Simulation summary

r2SCAN run on Al₃Sc (#221), V_Al–He complex, He coordination: 8 Al + 4 Sc finished: shortest He-Al interatomic distance = 2.89 angstrom, shortest He-Sc interatomic distance = 2.92 angstrom, d(He–V_Al) with the vacancy at the nearest ideal Al site = 0.00 angstrom